Calculated properties

gas-phase dissociation Ta(NMe2)3 → Ta(NMe2)2 + NMe2 by B2GP-PLYP-D3(BJ)//ωB97X-D3(BJ) (remark: not checked against measurements) => D_0 3.86 eV
gas-phase dissociation IrCp(CO)(PF3) → IrCp(CO) + PF3 by PBE0-D3(BJ)//ωB97X-D3(BJ) (remark: not checked against measurements; a ground state's spin is unsure) => D_0 3.04 eV
dissociation of Si(O)HBr into SiOBr and H in the gas phase by PBE0-D3(BJ)//ωB97X-D3(BJ) (remark: not checked against measurements) => D_0 3.30 eV
dissociation of SO2 into SO and O in the gas phase by PBE0-D3(BJ)//ωB97X-D3(BJ) (remark: not checked against measurements) => D_0 5.31 eV
dissociation of O2CH into HCO and O in the gas phase, parent molecule: the neutral radical of the formato ligand by B2GP-PLYP-D3(BJ)//ωB97X-D3(BJ) (remark: not checked against measurements) => D_0 4.04 eV
dissociation of RuO2I into RuO2 and I in the gas phase by B2GP-PLYP-D3(BJ)//ωB97X-D3(BJ) (remark: not checked against measurements) => D_0 2.52 eV
removal of SH from gaseous SiCl(SH) to leave SiCl by r²SCAN-D4//ωB97X-D3(BJ) (remark: not checked against measurements) => D_0 3.61 eV
dissociation of RuO2I into RuOI and O in the gas phase by PBE0-D3(BJ)//ωB97X-D3(BJ) (remark: not checked against measurements; a ground state's spin is unsure) => D_0 4.76 eV